Q: What does r2SCAN give for BaMg3Rh (space group Pm-3m)?
A: The electronic density of states at the Fermi level N(EF) is 0.59 per eV per atom.

Q: What does r2SCAN give for GaTi₂S₄ (space group Fd3̄m, no. 227)?
A: The electronic density of states at the Fermi level N(EF) is 0.14 per eV per atom.

Q: What does r2SCAN give for CrNi7 (space group Fm-3m)?
A: The electronic density of states at the Fermi level N(EF) is 1.26 per eV per atom.

Q: What does r2SCAN give for TaNiPd₂ (space group I4/mmm, no. 139)?
A: The electronic density of states at the Fermi level N(EF) is 0.37 per eV per atom.

Q: What does r2SCAN give for Ti₄MoCu (space group P4/mmm, no. 123)?
A: The electronic density of states at the Fermi level N(EF) is 1.29 per eV per atom.

Q: What does r2SCAN give for La2Ni3Si (space group P63/mmc)?
A: The electronic density of states at the Fermi level N(EF) is 0.62 per eV per atom.

Task: estimate the r²SCAN+rVV10 result for Sr₄AsP₂ (space group I4̄2d, no. 122).
Answer: electronic density of states at the Fermi level N(EF) 0.91 per eV per atom

Task: estimate the r2SCAN result for Hf₂Co₄Ga₃ (space group C2/m, no. 12).
Answer: electronic density of states at the Fermi level N(EF) 0.32 per eV per atom

Task: estimate the r2SCAN result for RhPd2Ga3 (space group P4/mmm).
Answer: electronic density of states at the Fermi level N(EF) 0.34 per eV per atom

Task: estimate the r2SCAN result for La₃Mg (space group I4/mmm, no. 139).
Answer: electronic density of states at the Fermi level N(EF) 1.18 per eV per atom

Task: estimate the r2SCAN result for Zr₁₀Sn₃Bi₃ (space group P6̄2m, no. 189).
Answer: electronic density of states at the Fermi level N(EF) 0.60 per eV per atom

Task: estimate the r2SCAN result for CoIr2Ga3 (space group P4/mmm).
Answer: electronic density of states at the Fermi level N(EF) 0.23 per eV per atom